Compound  Symmetry  System  Method  Remark  Lowest q = 0 optical phonon frequency ν_opt (minus sign if imaginary) [cm^-1]
Mn2CoGa  F-43m  biaxially strained by +2.4% in the (111) plane  DFT-HSE06  doubtful  125.1